Within ωB97M-V/SMD//B3LYP-D4, the aqueous cleavage of the Si-O bond of Si(CH3)3-OSiH3 (a cluster model of a low-k organosilicate) by water (helped by acetic acid) (3 further explicit waters, etchant at 1 mol/L, direct path with no adduct) (remark: this method missed its lab check) is found to have an electronic complexation energy (reactant complex minus separated reactants) of -36.4 kJ/mol, an electronic energy of the transition state relative to the separated reactants (Si-O forms, Si-O breaks and H transfer) of 53.4 kJ/mol and an electronic energy change from the isolated reactants to the product complex of -22.3 kJ/mol.